Simulation summary

formula & case & theory & remark & activation barrier from the adsorbed state [eV] \\
\hline
amorphous SiO$_{2}$ with 4.1 OH/nm² & reaction O-H* + TiBr4 → O-TiBr3* + HBr, cell footprint 1.45 nm² & ωB97M-V//r2SCAN+rVV10 & r2SCAN+rVV10 missed its lab check on barriers; a higher saddle may lie on the way; a lower path may exist; one patch of a glass that a learned potential made; the adsorbed and transition states count from slightly different forms of the surface; the slab has a lower form & 0.58 \\